Within r2SCAN, a Zn atom (bonded to 4 O; 3.38 Å from the defect) at interstitial H (charge -1; as H on metal; nearest metals Zn at 1.6 Å, Zn at 1.8 Å, Ga at 2.5 Å, Zn at 3.1 Å and Zn at 3.3 Å) in amorphous In-Ga-Zn oxide (In:Ga:Zn = 1:3:6) (remark: not checked against measurements; a learned potential made the glass; usually not the lowest form at this charge; without the cell's charged background, about 0.2 eV higher per unit of positive charge; with the core hole its sign may differ) is found to have an initial-state Zn 1s binding-energy shift (relative to its element's mean in the defect-free film) of -0.12 eV and an initial-state Zn 1s binding-energy shift (relative to the same atom without the defect) of -0.41 eV.
Within r2SCAN, a Zn atom (bonded to 4 O; 3.41 Å from the defect) at an O vacancy holding one H (charge -1; as H on metal; the missing O was bonded to 2 Ga and 2 Zn; nearest metals Ga at 1.6 Å, Ga at 2.1 Å, Zn at 2.4 Å, Zn at 3.3 Å and Zn at 3.4 Å) in amorphous gallium zinc oxide with an atomic Ga:Zn ratio of 2:1 (remark: not checked against measurements; a learned potential made the glass; metals trap two of the electrons; includes a lasting rearrangement of the glass; without the cell's charged background, about 0.2 eV higher per unit of positive charge; with the core hole its sign may differ) is found to have an initial-state Zn 1s binding-energy shift (relative to its element's mean in the defect-free film) of -0.10 eV and an initial-state Zn 1s binding-energy shift (relative to the same atom without the defect) of -0.13 eV.